DFT results

With HSE06, we obtain for Zn_Si in α-quartz SiO2 (P3221) (charge -1, spin 1/2, about C2 symmetry, nucleus: O with 1 Si at 1.59 Å and 1 Zn at 1.86 Å, with the most spin, mean of 4 alike) a ¹⁷O A-tensor eigenvalue of smallest magnitude of 17.8 MHz, an oxygen-17 hyperfine interaction tensor eigenvalue with the middle absolute value of 18.3 MHz, a ¹⁷O HFC principal value A_ii (greatest in magnitude) of -78.1 MHz and a core-polarization contribution to the ¹⁷O isotropic hyperfine coupling constant of 26.9 MHz.

Calculations on Al on Hf's site in monoclinic HfO2 (P21/c) (charge 0, spin 1/2, about C1 symmetry, nucleus: O with 3 Hf at 2.04 to 2.17 Å, 2.74 Å from the atom with the most spin) with HSE06 (remark: a lower, rearranged state exists) yield a ¹⁷O A-tensor eigenvalue of smallest magnitude of -1.67 MHz, an oxygen-17 hyperfine interaction tensor eigenvalue with the middle absolute value of -1.99 MHz, a ¹⁷O HFC principal value A_ii (greatest in magnitude) of -23.3 MHz and a core-polarization contribution to the ¹⁷O isotropic hyperfine coupling constant of 5.88 MHz.

Calculations on the (V_Al–H_i) defect complex in corundum (Al2O3) (charge -1, spin 1/2, about C1 symmetry, nucleus: O with 3 Al at 1.87 to 1.94 Å, with the most spin) with HSE06 yield a ¹⁷O A-tensor eigenvalue of smallest magnitude of 71.7 MHz, an oxygen-17 hyperfine interaction tensor eigenvalue with the middle absolute value of 72.1 MHz, a ¹⁷O HFC principal value A_ii (greatest in magnitude) of -288 MHz and a core-polarization contribution to the ¹⁷O isotropic hyperfine coupling constant of 101 MHz.